At the DFT (PBEsol) level, triclinic Cd2Sn2HgTe5 (#2) (ordered, space group P-1, 56% unlike pairs) shows a density of states within about 0.4 eV of the Fermi level of 0.277 states/eV per atom and an energy relative to the C2/m order of -0.504 meV/atom.
According to PET-OMat-S (machine-learned potential), monoclinic AuRhS2 (#13) has a bulk modulus of 103 GPa.
According to hybrid DFT (HSE06), cubic Co7Ag (#225) has a volume of 12.8 Å³ per atom.
According to DFT (r2SCAN), orthorhombic Al3PAs2 (#71) has a volume of 17.5 Å³ per atom.
At the PBEsol+D3(BJ) level, cubic Rb3SbBr6 (#225) shows a computed smallest direct gap of 2.772 eV.
According to hybrid DFT (HSE06), SnZn4Se5 (I4/mmm) (at 15 GPa) has a density of states within about 0.2 eV of the Fermi level of 0.150 states/eV per atom.
At the DFT (r2SCAN) level, rhombohedral MgCd2Zn4Te7 (#160) (under 2 GPa) shows a volume of 29.9 Å³ per atom.
According to HSE12s, monoclinic C8H18N2S4 (#12) has a computed smallest direct gap of 3.271 eV.
At the ωB97X level, tetragonal ScPb2TaO6 (#87) (under 6 GPa) shows a computed smallest direct gap of 8.570 eV.
At the DFT (PBEsol) level, delafossite AgAlO2 (#166) (remark: doubtful) shows a hole mass (harmonic mean over directions) of 1.125 m_e.
According to DFT (PBEsol), ScIn2Ga2N5 (Imm2) (remark: without LO-TO splitting) has a highest zone-center phonon of 662 cm⁻¹.
At the DFT (r2SCAN) level, orthorhombic SnSi2O6 (#21) (under 5 GPa) shows an electron effective mass of 0.62 electron masses.
At the MACE-MPA-0 (machine-learned potential) level, Ti5Ge (P-62m) shows a formation energy of -0.23 eV per atom.
At the r²SCAN+rVV10 level, Cr3MnSe8 (R-3m) shows a lattice constant a of 6.997 Å, a lattice constant c of 17.83 Å, a density of 5.553 g/cm³ and a mean distance to the nearest neighbour of 2.480 Å.
At the DFT (PBEsol) level, tetragonal ordered TiTa0.5Nb0.5CuAl5 (#139) shows a computed band gap of 0.00 eV.
At the DFT (PBEsol) level, hexagonal LaInGa (#194) shows a density of states within about 0.2 eV of the Fermi level of 0.581 states/eV per atom.